crystal	space group	system	functional	result
CuCaGeSi2	I4mm, tetragonal	-	r²SCAN	average DOS within approximately ±0.2 eV of the Fermi level 0.184 states/eV per atom; orientationally averaged unscreened plasma frequency 5.583 eV; free-carrier plasma energy in the ab plane 6.617 eV; ħω_p,c 2.440 eV; directionally averaged resistivity–mean free path product 18.54 10⁻¹⁶ Ω m²; bulk resistivity × MFP, basal plane 13.73 10⁻¹⁶ Ω m²
CaZnGa2Al	I-4m2	+3% biaxial strain in the (001) plane	r2SCAN+SOC	cell volume per atom 20.0 Å3/atom